Simulation summary

- ZnBeGe2N4 in I-4, Cu on Ge's site: r2SCAN, against HSE06's band edges donor ionisation energy (E$_C$ − E$_D$) 3.05 eV, defect acceptor level above the valence band edge 1.41 eV, deepest defect transition level, from the nearer of the VBM and CBM 1.41 eV